Q: What does hybrid DFT (HSE06) give for Rb$_{4}$F$_{3}$Br in Pmmm (on the lattice of Cs4F3Br)?
A: The mean distance to the closest neighbouring atom is 3.055 Å and the avg. 1NN shell distance (Rb site) is 3.162 Å.

Q: What does hybrid DFT (HSE06) give for N-Nb2O5 in C2/m (+2% biaxial strain in the (001) plane, other dimensions held)?
A: The mean distance to the closest neighbouring atom is 1.858 Å and the shortest O–X distance (X in the first shell) is 1.740 Å.

Task: estimate the r2SCAN+rVV10 result for NbPt4S6Se4 in P3m1 (+2.4% uniaxial strain along [11-20], other dimensions held).
Answer: mean distance to the closest neighbouring atom 2.453 Å, shortest S–X distance (X in the first shell) 2.397 Å and first-shell S bond distance (max.) 2.522 Å

Q: What does DFT-PBEsol give for FeCo$_{2}$Ru$_{5}$ in Cmmm (on the lattice of FeCo2Ni5)?
A: The mean distance to the closest neighbouring atom is 2.424 Å and the mean distance d$_{avg}$ of the 12 nearest atoms from the Ru site is 2.462 Å.

Q: What does DFT (r2SCAN) give for YAu$_{2}$Zn$_{5}$ in Immm (+1.5% biaxial strain in the (001) plane, other dimensions held)?
A: The mean distance to the closest neighbouring atom is 2.658 Å, the shortest Au–X distance (X in the first shell) is 2.591 Å and the first-shell Au bond distance (max.) is 2.712 Å.

Q: What does DFT (r2SCAN) give for HfMoSi$_{2}$C$_{4}$ in P3m1 (on the lattice of TiMoSi2C4)?
A: The mean distance to the closest neighbouring atom is 1.910 Å and the mean distance d$_{avg}$ of the 4 nearest atoms from the Hf site is 2.080 Å.

Q: What does r2SCAN+rVV10 give for MoSnSe4 in Imm2 (on the lattice of ZrSnSe4)?
A: The mean distance to the closest neighbouring atom is 2.567 Å and the mean distance d$_{avg}$ of the 8 nearest atoms from the Mo site is 2.732 Å.

Q: What does DFT (r2SCAN) give for Tl$_{6}$WO$_{12}$ in R$\bar{3}$ (+6.75% shear strain between [11-20] and [0001])?
A: The mean distance to the closest neighbouring atom is 2.054 Å, the shortest O–X distance (X in the first shell) is 1.909 Å and the first-shell O bond distance (max.) is 2.417 Å.

Task: estimate the DFT (r2SCAN) result for Ba2HfBiO6 in P-1, No. 2 (-2.4% (010) biaxial strain, out-of-plane dimension fixed).
Answer: mean distance to the closest neighbouring atom 2.190 Å, shortest O–X distance (X in the first shell) 2.043 Å and first-shell O bond distance (max.) 2.198 Å

Q: What does DFT (r2SCAN) give for Ba2AsVN4 in P4mm (on the lattice of Ba2PVN4)?
A: The mean distance to the closest neighbouring atom is 2.091 Å and the avg. 1NN shell distance (As site) is 1.798 Å.

Q: What does hybrid DFT (HSE06) give for Ba$_{6}$SSe$_{3}$Te$_{2}$ in C2/m (-2.4% biaxial strain in the (100) plane, other dimensions held)?
A: The mean distance to the closest neighbouring atom is 3.247 Å, the shortest Ba–X distance (X in the first shell) is 3.204 Å and the first-shell Ba bond distance (max.) is 3.459 Å.

Task: estimate the DFT (r2SCAN) result for Sr$_{3}$NiO$_{4}$ in R$\bar{3}$c (on the lattice of Ba3NiO4).
Answer: mean distance to the closest neighbouring atom 2.283 Å and mean distance d$_{avg}$ of the 7 nearest atoms from the Sr site 2.797 Å

Q: What does r2SCAN+rVV10 give for Ge$_{2}$SeTe in P2$_{1}$/m (+3.38% shear strain between [100] and [010])?
A: The mean distance to the closest neighbouring atom is 2.622 Å, the shortest Ge–X distance (X in the first shell) is 2.547 Å and the first-shell Ge bond distance (max.) is 3.455 Å.

Q: What does DFT (r2SCAN) give for KLaZrSnO$_{6}$ in I$\bar{4}$ (+2% biaxial strain in the (110) plane, other dimensions held)?
A: The mean distance to the closest neighbouring atom is 2.204 Å, the shortest K–X distance (X in the first shell) is 2.803 Å and the first-shell K bond distance (max.) is 3.588 Å.

Q: What does hybrid DFT (HSE06) give for SnCl2F in I4/mmm (on the lattice of PbCl2F)?
A: The mean distance to the closest neighbouring atom is 2.296 Å and the mean distance d$_{avg}$ of the 2 nearest atoms from the Sn site is 2.248 Å.

Task: estimate the DFT-PBEsol result for Zr$_{4}$Mo$_{7}$Ge$_{6}$ in Im$\bar{3}$m (on the lattice of Zr4Co7Ge6).
Answer: mean distance to the closest neighbouring atom 2.488 Å and avg. 1NN shell distance (Mo site) 2.455 Å

Task: estimate the DFT (r2SCAN) result for Cu6Ga in R-3m (on the lattice of Cu6Pb).
Answer: mean distance to the closest neighbouring atom 2.543 Å and mean distance d$_{avg}$ of the 14 nearest atoms from the Ga site 2.856 Å

Task: estimate the DFT (r2SCAN) result for V3Fe in Pm-3n (on the lattice of V3Rh).
Answer: mean distance to the closest neighbouring atom 2.446 Å and mean distance d$_{avg}$ of the 12 nearest atoms from the Fe site 2.657 Å

Task: estimate the HSE06+D3 result for S in P3$_{2}$21 (+1.5% uniaxial strain along [0001], other dimensions held).
Answer: mean distance to the closest neighbouring atom 2.048 Å, shortest S–X distance (X in the first shell) 2.047 Å and first-shell S bond distance (max.) 2.051 Å

Task: estimate the DFT (r2SCAN) result for NbP2 in C2/m (+3% biaxial strain in the (001) plane, other dimensions held).
Answer: mean distance to the closest neighbouring atom 2.505 Å, shortest P–X distance (X in the first shell) 2.234 Å and first-shell P bond distance (max.) 3.011 Å

Q: What does DFT (r2SCAN) give for delta-TiH2 in Fm-3m (+2% uniaxial strain along [110], other dimensions held)?
A: The mean distance to the closest neighbouring atom is 1.916 Å, the shortest Ti–X distance (X in the first shell) is 1.916 Å and the first-shell Ti bond distance (max.) is 1.929 Å.

Q: What does hybrid DFT (HSE06) give for Nb$_{2}$Ru$_{3}$Sn$_{2}$ in R3m (+1.5% shear strain between [1-100] and [11-20])?
A: The mean distance to the closest neighbouring atom is 2.650 Å, the shortest Nb–X distance (X in the first shell) is 2.642 Å and the first-shell Nb bond distance (max.) is 3.079 Å.

Q: What does DFT (r2SCAN) give for Zr$_{3}$TiC$_{2}$Ga$_{2}$ in P3m1 (on the lattice of Zr3TiC2Sn2)?
A: The mean distance to the closest neighbouring atom is 2.461 Å and the mean distance d$_{avg}$ of the 12 nearest atoms from the Ga site is 3.190 Å.

Task: estimate the DFT (r2SCAN) result for GaBP2 in R3m (on the lattice of GaBAs2).
Answer: mean distance to the closest neighbouring atom 2.168 Å and avg. 1NN shell distance (P site) 2.264 Å